Calculated properties

According to r2SCAN, an O atom (bonded to 2 Ga and 1 Zn; 3.41 Å from the defect) at an O vacancy holding one H (charge -1; as H on metal; the missing O was bonded to 2 In, 1 Ga and 1 Zn; nearest metals Zn at 1.8 Å, In at 1.8 Å, Ga at 1.9 Å, In at 2.7 Å and Ga at 3.3 Å) in amorphous InGaZnO4 (cooled at 270 K/ps) (remark: not checked against measurements; a learned potential made the glass; it may ionize in a larger cell; metals trap two of the electrons, and in HSE06 such forms are almost never as stable as charge +1; includes a lasting rearrangement of the glass; without the cell's charged background, about 0.2 eV higher per unit of positive charge; with the core hole its sign may differ) has an initial-state oxygen 1s core-electron binding energy minus its mean value in the film without defects of -0.01 eV and a change in the atom's initial-state O 1s binding energy on introducing the defect of -0.15 eV.